Relaxed structures from a DFT study of the reaction SiH3CH3(g) + H* → SiH2CH3* + H2(g) (exchange with a surface group; the two bonds swap partners) at a surface Ge atom on H-covered Ge(001)-2×1

They can include metastable forms and reference structures, such as a clean host or a free molecule. Learned potentials proposed many of the starting structures, and made any amorphous part.

A slab (CGe112H54Si), relaxed in r2SCAN+rVV10 with the first 64 atoms held:
168
Lattice="16.001 0 0 0 16.001 0 0 0 30" pbc="T T F"
H 2 0.829 6
H 6 0.829 6
H 10.001 0.829 6
H 14.001 0.829 6
H 2 3.171 6
H 6 3.171 6
H 10.001 3.171 6
H 14.001 3.171 6
H 2 4.829 6
H 6 4.829 6
H 10.001 4.829 6
H 14.001 4.829 6
H 2 7.171 6
H 6 7.171 6
H 10.001 7.171 6
H 14.001 7.171 6
H 2 8.83 6
H 6 8.83 6
H 10.001 8.83 6
H 14.001 8.83 6
H 2 11.172 6
H 6 11.172 6
H 10.001 11.172 6
H 14.001 11.172 6
H 2 12.83 6
H 6 12.83 6
H 10.001 12.83 6
H 14.001 12.83 6
H 2 15.172 6
H 6 15.172 6
H 10.001 15.172 6
H 14.001 15.172 6
Ge 2 2 7
Ge 6 2 7
Ge 10.001 2 7
Ge 14.001 2 7
Ge 2 6 7
Ge 6 6 7
Ge 10.001 6 7
Ge 14.001 6 7
Ge 2 10.001 7
Ge 6 10.001 7
Ge 10.001 10.001 7
Ge 14.001 10.001 7
Ge 2 14.001 7
Ge 6 14.001 7
Ge 10.001 14.001 7
Ge 14.001 14.001 7
Ge 0 2 8.414
Ge 4 2 8.414
Ge 8.001 2 8.414
Ge 12.001 2 8.414
Ge 0 6 8.414
Ge 4 6 8.414
Ge 8.001 6 8.414
Ge 12.001 6 8.414
Ge 0 10.001 8.414
Ge 4 10.001 8.414
Ge 8.001 10.001 8.414
Ge 12.001 10.001 8.414
Ge 0 14.001 8.414
Ge 4 14.001 8.414
Ge 8.001 14.001 8.414
Ge 12.001 14.001 8.414
Ge 4.032 0 9.822
Ge 7.969 0 9.822
Ge 12.032 0 9.822
Ge 15.97 0 9.822
Ge 4.032 4 9.822
Ge 7.968 4 9.822
Ge 12.031 4 9.821
Ge 15.97 4 9.821
Ge 4.032 8.001 9.823
Ge 7.968 8.001 9.823
Ge 12.031 8.001 9.822
Ge 15.97 8.001 9.822
Ge 4.032 12 9.823
Ge 7.968 12 9.823
Ge 12.031 12 9.822
Ge 15.971 12.001 9.822
Ge 2 0 11.149
Ge 10.001 0.001 11.147
Ge 2 3.999 11.148
Ge 10 4 11.148
Ge 10 8.001 11.15
Ge 2.001 12 11.15
Ge 10 12 11.149
Ge 2 8.002 11.151
Ge 6 0 11.32
Ge 14.001 0 11.319
Ge 6 4.001 11.322
Ge 14 3.998 11.317
Ge 6 8.002 11.323
Ge 14.001 8.001 11.319
Ge 6 11.997 11.324
Ge 14.001 12.002 11.317
Ge 2 2 12.512
Ge 10 2 12.512
Ge 1.999 5.999 12.51
Ge 10 6 12.511
Ge 2.003 10.001 12.516
Ge 9.998 10.001 12.515
Ge 2 14.001 12.511
Ge 10.002 14.002 12.509
Ge 6 2 12.783
Ge 14.001 2 12.781
Ge 5.999 6.002 12.785
Ge 14.001 5.998 12.777
Ge 5.999 9.999 12.792
Ge 14.002 10.003 12.778
Ge 5.999 14.001 12.781
Ge 14.002 14.001 12.78
Ge 0.118 2 14.071
Ge 3.882 2 14.072
Ge 8.118 2.001 14.072
Ge 11.883 2 14.071
Ge 0.114 5.997 14.067
Ge 3.879 5.999 14.072
Ge 8.12 6 14.073
Ge 11.886 5.997 14.067
Ge 0.116 10.003 14.068
Ge 3.881 10 14.084
Ge 8.118 10 14.081
Ge 11.886 10.003 14.067
Ge 0.117 14.001 14.071
Ge 3.881 13.999 14.071
Ge 8.119 14.003 14.066
Ge 11.884 14.002 14.069
Ge 0.752 0 15.331
Ge 3.247 -0.001 15.332
Ge 8.754 0 15.331
Ge 11.249 0 15.332
Ge 0.75 4 15.331
Ge 3.245 4 15.333
Ge 8.755 4.001 15.334
Ge 11.25 4 15.332
Ge 0.74 7.999 15.325
Ge 3.232 7.996 15.331
Ge 8.769 7.998 15.33
Ge 11.261 8 15.325
Ge 0.75 12.001 15.333
Ge 3.246 12.003 15.338
Ge 8.756 12.006 15.328
Ge 11.251 12.002 15.33
H 6.008 9.852 16.635
H 0.215 -0.001 16.773
H 3.782 -0.001 16.774
H 11.785 0 16.774
H 0.213 4.001 16.773
H 3.78 4.002 16.776
H 8.22 4.001 16.777
H 11.787 4.002 16.774
H 0.204 7.997 16.767
H 3.741 7.977 16.781
H 8.258 7.982 16.781
H 11.794 8 16.769
H 0.211 12.001 16.773
H 3.777 12.017 16.781
H 8.222 12.024 16.77
H 11.785 12.002 16.773
H 8.217 15.997 16.773
Si 5.931 9.48 18.076
H 5.98 7.999 18.172
H 4.615 9.937 18.593
H 8.296 9.961 18.646
C 7.325 10.256 19.046
H 7.264 11.345 19.014
H 7.281 9.946 20.092

A slab (CGe112H54Si), relaxed in r2SCAN+rVV10 with the first 64 atoms held:
168
Lattice="16.001 0 0 0 16.001 0 0 0 30" pbc="T T F"
H 2 0.829 6
H 6 0.829 6
H 10.001 0.829 6
H 14.001 0.829 6
H 2 3.171 6
H 6 3.171 6
H 10.001 3.171 6
H 14.001 3.171 6
H 2 4.829 6
H 6 4.829 6
H 10.001 4.829 6
H 14.001 4.829 6
H 2 7.171 6
H 6 7.171 6
H 10.001 7.171 6
H 14.001 7.171 6
H 2 8.83 6
H 6 8.83 6
H 10.001 8.83 6
H 14.001 8.83 6
H 2 11.172 6
H 6 11.172 6
H 10.001 11.172 6
H 14.001 11.172 6
H 2 12.83 6
H 6 12.83 6
H 10.001 12.83 6
H 14.001 12.83 6
H 2 15.172 6
H 6 15.172 6
H 10.001 15.172 6
H 14.001 15.172 6
Ge 2 2 7
Ge 6 2 7
Ge 10.001 2 7
Ge 14.001 2 7
Ge 2 6 7
Ge 6 6 7
Ge 10.001 6 7
Ge 14.001 6 7
Ge 2 10.001 7
Ge 6 10.001 7
Ge 10.001 10.001 7
Ge 14.001 10.001 7
Ge 2 14.001 7
Ge 6 14.001 7
Ge 10.001 14.001 7
Ge 14.001 14.001 7
Ge 0 2 8.414
Ge 4 2 8.414
Ge 8.001 2 8.414
Ge 12.001 2 8.414
Ge 0 6 8.414
Ge 4 6 8.414
Ge 8.001 6 8.414
Ge 12.001 6 8.414
Ge 0 10.001 8.414
Ge 4 10.001 8.414
Ge 8.001 10.001 8.414
Ge 12.001 10.001 8.414
Ge 0 14.001 8.414
Ge 4 14.001 8.414
Ge 8.001 14.001 8.414
Ge 12.001 14.001 8.414
Ge 4.032 0 9.822
Ge 7.968 0 9.822
Ge 12.032 0.001 9.821
Ge 15.97 0.001 9.821
Ge 4.031 4 9.821
Ge 7.969 4 9.822
Ge 12.033 3.999 9.82
Ge 15.969 4 9.821
Ge 4.032 8.001 9.824
Ge 7.968 8.001 9.824
Ge 12.03 8.001 9.823
Ge 15.97 8.001 9.823
Ge 4.032 12 9.824
Ge 7.968 12 9.824
Ge 12.031 12 9.823
Ge 15.971 12 9.823
Ge 2 0 11.148
Ge 10.001 0.002 11.146
Ge 2 3.999 11.148
Ge 10.002 3.999 11.145
Ge 2.001 8.002 11.15
Ge 9.999 8.003 11.151
Ge 2.001 11.999 11.151
Ge 9.999 11.999 11.151
Ge 6 0 11.321
Ge 14.001 0.002 11.317
Ge 6 4 11.319
Ge 14.001 3.999 11.318
Ge 6 8.004 11.325
Ge 14 8 11.318
Ge 6 11.999 11.324
Ge 14 12.001 11.318
Ge 2 2 12.512
Ge 10.001 2.001 12.511
Ge 1.999 5.999 12.51
Ge 10.004 5.998 12.506
Ge 2.003 10 12.518
Ge 9.997 10.001 12.519
Ge 2 14.001 12.51
Ge 10.003 14.003 12.507
Ge 6 2 12.782
Ge 14.001 2 12.781
Ge 5.999 5.999 12.78
Ge 14 5.999 12.779
Ge 6 10.002 12.795
Ge 13.999 10 12.779
Ge 6 14 12.783
Ge 14 14.004 12.776
Ge 0.118 2 14.07
Ge 3.882 1.999 14.072
Ge 8.119 2.001 14.071
Ge 11.883 2.001 14.07
Ge 0.116 5.998 14.068
Ge 3.88 5.997 14.069
Ge 8.12 5.996 14.061
Ge 11.884 5.999 14.069
Ge 0.114 10 14.068
Ge 3.881 10.001 14.089
Ge 8.118 10.003 14.089
Ge 11.885 10 14.072
Ge 0.115 14.004 14.066
Ge 3.88 14 14.072
Ge 8.122 14.004 14.065
Ge 11.885 14.004 14.065
Ge 0.751 -0.001 15.331
Ge 3.246 -0.001 15.332
Ge 8.755 0.001 15.329
Ge 11.25 0 15.33
Ge 0.751 4 15.332
Ge 3.246 3.999 15.332
Ge 8.753 4.002 15.33
Ge 11.248 4 15.331
Ge 0.744 7.998 15.329
Ge 3.238 7.992 15.334
Ge 8.761 7.987 15.326
Ge 11.254 7.998 15.332
Ge 0.739 12.002 15.326
Ge 3.232 12.006 15.337
Ge 8.767 12.014 15.332
Ge 11.26 12.005 15.328
H 8.219 -0.002 16.772
H 11.787 -0.001 16.771
H 0.214 4 16.773
H 3.782 4.003 16.774
H 8.216 4.008 16.772
H 11.784 4.001 16.773
H 8.233 7.94 16.769
H 0.209 7.996 16.771
H 3.762 7.97 16.779
H 11.783 7.997 16.776
H 6.178 9.573 16.809
H 0.201 12.004 16.767
H 3.741 12.028 16.787
H 11.8 12.011 16.769
H 8.249 12.056 16.779
H 0.213 15.999 16.772
H 3.783 15.996 16.775
H 6.036 11.178 17.533
C 6.03 10.108 17.75
H 5.039 9.849 18.126
H 8.705 10.001 18.501
Si 7.346 9.671 19.003
H 7.314 8.219 19.321
H 7.126 10.43 20.261

A slab (CGe112H54Si), relaxed in r2SCAN+rVV10 with the first 64 atoms held:
168
Lattice="16.001 0 0 0 16.001 0 0 0 30" pbc="T T F"
H 2 0.829 6
H 6 0.829 6
H 10.001 0.829 6
H 14.001 0.829 6
H 2 3.171 6
H 6 3.171 6
H 10.001 3.171 6
H 14.001 3.171 6
H 2 4.829 6
H 6 4.829 6
H 10.001 4.829 6
H 14.001 4.829 6
H 2 7.171 6
H 6 7.171 6
H 10.001 7.171 6
H 14.001 7.171 6
H 2 8.83 6
H 6 8.83 6
H 10.001 8.83 6
H 14.001 8.83 6
H 2 11.172 6
H 6 11.172 6
H 10.001 11.172 6
H 14.001 11.172 6
H 2 12.83 6
H 6 12.83 6
H 10.001 12.83 6
H 14.001 12.83 6
H 2 15.172 6
H 6 15.172 6
H 10.001 15.172 6
H 14.001 15.172 6
Ge 2 2 7
Ge 6 2 7
Ge 10.001 2 7
Ge 14.001 2 7
Ge 2 6 7
Ge 6 6 7
Ge 10.001 6 7
Ge 14.001 6 7
Ge 2 10.001 7
Ge 6 10.001 7
Ge 10.001 10.001 7
Ge 14.001 10.001 7
Ge 2 14.001 7
Ge 6 14.001 7
Ge 10.001 14.001 7
Ge 14.001 14.001 7
Ge 0 2 8.414
Ge 4 2 8.414
Ge 8.001 2 8.414
Ge 12.001 2 8.414
Ge 0 6 8.414
Ge 4 6 8.414
Ge 8.001 6 8.414
Ge 12.001 6 8.414
Ge 0 10.001 8.414
Ge 4 10.001 8.414
Ge 8.001 10.001 8.414
Ge 12.001 10.001 8.414
Ge 0 14.001 8.414
Ge 4 14.001 8.414
Ge 8.001 14.001 8.414
Ge 12.001 14.001 8.414
Ge 4.031 0 9.822
Ge 7.969 0 9.822
Ge 12.032 0 9.822
Ge 15.97 0 9.822
Ge 4.032 4 9.822
Ge 7.968 4 9.822
Ge 12.031 3.999 9.821
Ge 15.97 4 9.821
Ge 4.032 8.001 9.823
Ge 7.968 8.001 9.823
Ge 12.032 8.001 9.822
Ge 15.97 8.001 9.822
Ge 4.032 12 9.823
Ge 7.968 12 9.823
Ge 12.031 12.001 9.821
Ge 15.97 12.001 9.821
Ge 2 0 11.149
Ge 10.001 0.001 11.148
Ge 2 3.999 11.147
Ge 10 4 11.147
Ge 10 8.001 11.149
Ge 2 12 11.149
Ge 10 12 11.148
Ge 2 8.002 11.15
Ge 6 0 11.32
Ge 14.001 0 11.319
Ge 6 4.001 11.322
Ge 14 3.998 11.316
Ge 6 8.002 11.323
Ge 14.001 8.001 11.318
Ge 6 11.997 11.324
Ge 14.001 12.002 11.317
Ge 2 2 12.511
Ge 10 2 12.511
Ge 1.999 5.999 12.51
Ge 10.001 5.999 12.51
Ge 2.003 10.002 12.514
Ge 9.997 10.001 12.513
Ge 1.999 14 12.511
Ge 10.001 14.001 12.509
Ge 6 2 12.783
Ge 14.001 2 12.78
Ge 6 6.002 12.784
Ge 14.001 5.997 12.775
Ge 5.998 9.998 12.792
Ge 14.001 10.003 12.777
Ge 5.999 14 12.782
Ge 14.001 14.001 12.78
Ge 0.117 2 14.07
Ge 3.881 2 14.072
Ge 8.118 2.001 14.072
Ge 11.883 2 14.07
Ge 0.114 5.997 14.065
Ge 3.879 6 14.071
Ge 8.12 5.999 14.071
Ge 11.886 5.996 14.065
Ge 0.115 10.003 14.066
Ge 3.879 9.999 14.083
Ge 8.118 9.999 14.08
Ge 11.885 10.003 14.066
Ge 0.117 14.001 14.07
Ge 3.88 13.999 14.071
Ge 8.119 14.002 14.067
Ge 11.883 14.001 14.069
Ge 0.751 0 15.331
Ge 3.247 -0.001 15.331
Ge 8.753 -0.001 15.331
Ge 11.249 0 15.331
Ge 0.75 4.001 15.33
Ge 3.246 4 15.332
Ge 8.755 4 15.333
Ge 11.25 4 15.331
Ge 0.738 7.999 15.323
Ge 3.229 7.996 15.329
Ge 8.77 7.996 15.328
Ge 11.261 7.999 15.322
Ge 0.749 12.001 15.332
Ge 3.244 12.002 15.337
Ge 8.755 12.005 15.329
Ge 11.25 12.001 15.33
H 6.031 9.892 16.643
H 0.215 -0.001 16.773
H 3.781 -0.001 16.774
H 11.784 0 16.773
H 0.213 4.002 16.772
H 3.78 4.001 16.775
H 8.22 4.001 16.775
H 11.787 4.003 16.772
H 0.204 7.998 16.766
H 3.736 7.979 16.779
H 8.262 7.977 16.779
H 11.795 8 16.766
H 0.21 12 16.773
H 3.775 12.015 16.78
H 8.222 12.02 16.771
H 11.785 12.001 16.773
H 8.218 15.997 16.773
H 5.98 7.975 18.1
Si 5.959 9.46 18.068
H 4.656 9.919 18.618
H 8.337 9.88 18.631
C 7.375 10.163 19.06
H 7.328 11.252 19.093
H 7.339 9.792 20.086

A slab (CGe112H52Si), relaxed in r2SCAN+rVV10 with the first 64 atoms held:
166
Lattice="16.001 0 0 0 16.001 0 0 0 30" pbc="T T F"
H 2 0.829 6
H 6 0.829 6
H 10.001 0.829 6
H 14.001 0.829 6
H 2 3.171 6
H 6 3.171 6
H 10.001 3.171 6
H 14.001 3.171 6
H 2 4.829 6
H 6 4.829 6
H 10.001 4.829 6
H 14.001 4.829 6
H 2 7.171 6
H 6 7.171 6
H 10.001 7.171 6
H 14.001 7.171 6
H 2 8.83 6
H 6 8.83 6
H 10.001 8.83 6
H 14.001 8.83 6
H 2 11.172 6
H 6 11.172 6
H 10.001 11.172 6
H 14.001 11.172 6
H 2 12.83 6
H 6 12.83 6
H 10.001 12.83 6
H 14.001 12.83 6
H 2 15.172 6
H 6 15.172 6
H 10.001 15.172 6
H 14.001 15.172 6
Ge 2 2 7
Ge 6 2 7
Ge 10.001 2 7
Ge 14.001 2 7
Ge 2 6 7
Ge 6 6 7
Ge 10.001 6 7
Ge 14.001 6 7
Ge 2 10.001 7
Ge 6 10.001 7
Ge 10.001 10.001 7
Ge 14.001 10.001 7
Ge 2 14.001 7
Ge 6 14.001 7
Ge 10.001 14.001 7
Ge 14.001 14.001 7
Ge 0 2 8.414
Ge 4 2 8.414
Ge 8.001 2 8.414
Ge 12.001 2 8.414
Ge 0 6 8.414
Ge 4 6 8.414
Ge 8.001 6 8.414
Ge 12.001 6 8.414
Ge 0 10.001 8.414
Ge 4 10.001 8.414
Ge 8.001 10.001 8.414
Ge 12.001 10.001 8.414
Ge 0 14.001 8.414
Ge 4 14.001 8.414
Ge 8.001 14.001 8.414
Ge 12.001 14.001 8.414
Ge 4.031 0 9.822
Ge 7.969 0 9.822
Ge 12.033 -0.001 9.822
Ge 15.969 0 9.823
Ge 4.031 4 9.822
Ge 7.969 4.001 9.823
Ge 12.03 4.001 9.823
Ge 15.968 4.001 9.824
Ge 4.031 8 9.822
Ge 7.969 8 9.822
Ge 12.033 7.999 9.822
Ge 15.969 8.001 9.823
Ge 4.031 12.001 9.822
Ge 7.97 12.001 9.822
Ge 12.036 12.002 9.82
Ge 15.97 12 9.824
Ge 2 -0.001 11.149
Ge 10.001 -0.001 11.147
Ge 1.999 4 11.149
Ge 2 8.001 11.15
Ge 10.001 7.999 11.147
Ge 10.005 12.006 11.143
Ge 9.999 4.003 11.152
Ge 2.001 11.999 11.15
Ge 5.999 -0.001 11.318
Ge 14.001 -0.001 11.321
Ge 6 4.001 11.32
Ge 13.998 4.002 11.323
Ge 5.999 8.001 11.318
Ge 14 8 11.322
Ge 6 12 11.318
Ge 14.001 11.999 11.323
Ge 2 2 12.512
Ge 10.002 1.999 12.508
Ge 1.998 6 12.513
Ge 9.996 6.004 12.518
Ge 2.004 10 12.515
Ge 10.011 10.005 12.498
Ge 2 14 12.512
Ge 10 14.001 12.512
Ge 5.999 1.999 12.778
Ge 14 2 12.783
Ge 6 6.001 12.782
Ge 13.995 6.003 12.787
Ge 6.002 10 12.779
Ge 13.999 9.998 12.787
Ge 6 14 12.781
Ge 14 14 12.784
Ge 8.13 9.99 14.043
Ge 0.118 2 14.072
Ge 3.883 1.998 14.071
Ge 8.118 1.997 14.063
Ge 11.881 1.999 14.071
Ge 0.116 6 14.073
Ge 3.882 6 14.07
Ge 8.113 6.015 14.078
Ge 11.874 6.005 14.08
Ge 0.12 10 14.073
Ge 3.888 9.999 14.076
Ge 11.877 9.998 14.075
Ge 0.118 14 14.072
Ge 3.883 13.999 14.071
Ge 8.117 13.998 14.071
Ge 11.881 13.999 14.073
Ge 0.753 -0.001 15.332
Ge 3.249 -0.001 15.332
Ge 8.75 -0.001 15.329
Ge 11.246 -0.001 15.332
Ge 0.753 4 15.333
Ge 3.249 3.999 15.331
Ge 8.747 3.998 15.322
Ge 11.243 3.999 15.331
Ge 0.754 8 15.334
Ge 3.249 7.999 15.335
Ge 11.222 8.003 15.342
Ge 0.755 12 15.334
Ge 3.251 12 15.335
Ge 8.745 11.988 15.32
Ge 11.24 11.999 15.333
Ge 8.719 8.014 15.37
H 0.218 -0.001 16.775
H 3.785 0 16.774
H 8.213 0.004 16.771
H 11.78 0.001 16.775
H 0.22 3.999 16.777
H 3.786 4.002 16.774
H 8.216 3.965 16.766
H 11.771 3.997 16.776
H 0.219 8 16.776
H 3.782 7.992 16.779
H 11.768 8.008 16.782
H 0.219 12 16.776
H 3.786 12.003 16.777
H 8.205 11.981 16.762
H 11.773 11.999 16.776
H 6.471 9.081 17.272
Si 7.673 8.231 17.5
H 6.506 6.048 17.569
C 7.17 6.591 18.244
H 8.039 5.961 18.439
H 8.587 8.974 18.409
H 6.642 6.748 19.187
